DFT results

With MACE-MPA-0 (machine-learned potential), we obtain for rhombohedral HgCsAs3O6 in R3, rhombohedral a G_VRH of 4.27 GPa, a Young's modulus (Voigt–Reuss–Hill average) of 12.09 GPa, a C11 of 26.49 GPa, a C12 of 21.37 GPa, a C13 of 15.00 GPa and a C33 of 64.03 GPa.
With PBEsol, we obtain for tetragonal CdZnMg2O4 in P-4m2, tetragonal (+2% uniaxial strain along [110], other dimensions held) (remark: doubtful) a hole eff. mass (directional harmonic avg.) of 0.669 m_e.
With PET-OMAD-S+D3(BJ) (machine-learned potential), we obtain for monoclinic Zr2Cd2P3Cl3 in C2/m, monoclinic (+3% uniaxial strain along [001]) a strain energy of 4.996 meV/atom and a uniaxial stress (+ tensile, − compressive) of 2.436 GPa.
With PBE, we obtain for triclinic In2Sc2YN5 in P-1, triclinic an electron band mass of 0.45 m_e.
With PET-MAD-S 1.6 (machine-learned potential), we obtain for tetragonal Li3TlH8N4 in I-4, tetragonal a formation enthalpy of -0.39 eV per atom.
Calculations on trigonal GaAgS2 in P3m1, trigonal with PBE+D3(BJ) yield a near-Fermi-level density of states (DOS, window half-width ≈ 0.2 eV) of 0.691 states/eV per atom.
With PBEsol, we obtain for GaAl3P4 in Cm a lowest optical-branch frequency at the BZ center (negative for an imaginary mode) of 90.75 1/cm, a one-third of the trace of the high-frequency dielectric tensor of 8.867 and a directionally averaged long-wavelength refractive index of 2.978.
Calculations on Nb2TiN3 in P2/m with LDA (remark: doubtful: it includes the strain energy of another functional's geometry) yield a formation enthalpy of -1.66 eV per atom.
Calculations on monoclinic PbSi3C4 in Cm, monoclinic with PBEsol yield a volume of 12.0 Å³/atom.
With PET-OMat-S (machine-learned potential), we obtain for Co3PdMn2 in P3m1 (+6.75% shear strain between [0001] and [11-20]) a strain energy of 12.25 meV/atom and a shear component of the stress tensor of 4.768 GPa.
With PBE, we obtain for orthorhombic Cr3SiO8 in Pmmm, orthorhombic a near-Fermi-level density of states (DOS, window half-width ≈ 0.4 eV) of 0.313 states/eV per atom, a spin polarization near the Fermi level of 99.40 % and a max. atomic spin moment ms of 1.761 Bohr magnetons.
Calculations on trigonal HgCdSe2 in P3m1, trigonal with RPBE yield a computed electronic band gap of 0.00 eV.
Calculations on spinel V2LiO4 with PBEsol (remark: doubtful) yield a max. atomic spin moment ms of 0.952 Bohr magnetons.
Calculations on monoclinic Ge2SSe3 in C2, monoclinic with PBEsol yield a computed electronic band gap of 1.44 eV.
With PBE, we obtain for Y3Cr6Co7C2 in P6/mmm a cell parameter a of 5.024 angstrom and a c of 10.78 angstrom.
Calculations on YIn3O6 in R3 with LDA yield a volume of 12.8 Å³/atom.